Simulation summary

[r2SCAN on HSE06 geometries] gallium nitride, Au(Ga) center, charge +1, spin 3/2, about C3v symmetry, nucleus: Ga with 4 N at 1.93 to 1.96 Å, 3.25 Å from the atom with the most spin, mean of 3 alike (remark: the isotropic part lacks core polarization; in a test radical the isotropic part was over 25% off the all-electron value): ⁶⁹Ga isotropic hyperfine coupling = -17.9 MHz, b(⁶⁹Ga) (axial hf term, A∥ = a + 2b) = 0.86 MHz
[transition-state theory with Eckart tunneling on ωB97M-V//ωB97X-D3(BJ)] the gas-phase protolysis VCl4 + HI → VCl3I + HCl (remark: this method missed its lab check on rates): base-10 logarithm of the high-pressure-limit probability of reaction per collision at 100 °C = -14.0, base-10 logarithm of the high-pressure-limit probability of reaction per collision at 200 °C = -11.8, base-10 logarithm of the high-pressure-limit probability of reaction per collision at 300 °C = -10.3, base-10 logarithm of the high-pressure-limit probability of reaction per collision at 400 °C = -9.2
[DFT-PBEsol] F diffusion along the Cu(111)/N-terminated TiN(111) coincidence interface, 4:3 heterointerface supercell, azimuthal angle 30°, misfit strain of -2.4% and -2.4% accommodated in TiN (remark: the same calculation in r2SCAN missed its lab check; an idealized interface; some host atoms leave their sites in the lowest form): minimum activation energy over directions, referenced to bulk diffusion = -0.27 eV, Q_gb − Q_v + E_seg (minimum over directions, E_seg < 0 for segregation) = -1.00 eV
[ωB97M-V//r2SCAN+rVV10] HCOOH adsorbed on fluorinated rutile TiO2(110), with 5.2 terminal F and 5.2 bridging F per nm², coverage 0.87 per nm², intact (remark: not checked against measurements; depends on the slab's thickness; the surface is metastable, as it has a lower form): adsorption energy, defined as E(adsorbate/surface) − E(surface) − E(free adsorbate) = -0.32 eV
[HSE06 ΔSCF] amorphous SiO2 with a monoclinic HfO2(001) overlayer, O atom (bonded to 3 Hf at 2.02 to 2.22 Å; 2.2 Å from the defect's centre; 3.1 Å into the monoclinic HfO2 from the interface) at an O vacancy (charge +2; 2.5 Å into the monoclinic HfO2 from the interface) in a stack (remark: atoms' shifts narrowly missed their lab check; one small model of the interface): ΔBE of O 1s (reference: mean line inside monoclinic HfO2, defect absent) = 0.68 eV
[HISS] zinc oxide, Se(O) center, total spin moment of 0 μB in the +2 charge state and 1 μB in the +1 charge state (remark: one vibration describes it poorly; such values missed their lab check): ħΩ (charge +2, +2/+1 configuration coordinate) = 46 meV, ħΩ (charge +1, +2/+1 configuration coordinate) = 30 meV
[binary-encounter-Bethe (BEB) theory on G0W0 levels//ωB97X-D3(BJ)] gaseous RuCpMe(CO)2, name: dicarbonyl(cyclopentadienyl)(methyl)ruthenium (remark: not checked against measurements): total electron impact ionisation cross-section at 10 eV = 0.659 Å², total electron impact ionisation cross-section at 12 eV = 2.06 Å², total electron impact ionisation cross-section at 15 eV = 4.59 Å², total electron impact ionisation cross-section at 20 eV = 10.2 Å², total electron impact ionisation cross-section at 30 eV = 18.6 Å², total electron impact ionisation cross-section at 50 eV = 25.6 Å²
[r2SCAN+rVV10] CoCp(CO)2 adsorbed on a free monolayer of WS2, undissociated, 0.72 molecules/nm²: smallest interatomic distance between non-bonded adsorbate Co and surface S atoms = 3.90 Å